DFT results

ScNi₃Si₂ (P6/mmm) was studied in PBE, where its E_form equals -0.70 eV/atom.

Y₂AuZn (P4/mmm) (treated as non-magnetic) was studied in r2SCAN, where its modulus of rigidity equals 40 GPa and its E equals 103 GPa.

Li₁₅Lu₁₆AuO₃₂ (P1) was studied in HSE06, where its D_calc equals 7.58 g/cm3 and its formation energy with respect to competing phases equals 29 meV/atom.

Rb₃AsSe₄ (I4̄3m) was studied in r2SCAN+rVV10, where its gravimetric O₂ uptake in the first step equals 6.4 %.

Na₂LaBiTe₄ (C2) was studied in r2SCAN+rVV10, where its mean atomic volume equals 33.5 A^3/atom.

Ba₂ZnBr₄F₂ (Pm) was studied in r2SCAN, where its D_calc equals 4.79 g/cm3 and its atomization energy per atom equals 3.98 eV/atom.

Within r2SCAN, MnFe2S4 (Pc) is found to have a magnetization M of 0.00 Bohr magnetons per atom.

Re₂Be (I4/mmm) was studied in PBE, where its magnetization M equals 0.00 Bohr magnetons per atom.

Within PBE, W₂Ru₅SnB₂ (P4/mbm) is found to have an E_form of -0.15 eV/atom.

FePdOCl₃ (Pm) was studied in r2SCAN+U+rVV10, where its magnetization M equals 0.00 Bohr magnetons per atom.

Nb₅Si₃ (pentaniobium trisilicide) (I4/mcm) was studied in phonons alone in r2SCAN, at 300 K, where its electron mean free path λ at 300 K (r2SCAN) equals 7.5 nm.

Within r2SCAN, U3ON2 (C2/m) is found to have a D_calc of 14.31 g/cm3, an atomization energy per atom of 6.68 eV/atom and a DOS(EF) of 0.76 per eV per atom.